Within RPBE, N grain-boundary diffusion in fcc Cu along the Σ5 (210)[001] symmetric tilt boundary (remark: the same calculation in r2SCAN missed its lab check) is found to have a sum of migration energy along [001] and any defect formation energy of 0.39 eV, a sum of migration energy along [1-20] and any defect formation energy of 0.63 eV, a change in diffusion activation energy from bulk to boundary (direction of lowest activation energy) of -0.47 eV and an activation energy in the easiest direction minus the bulk value, plus the segregation energy of -1.08 eV.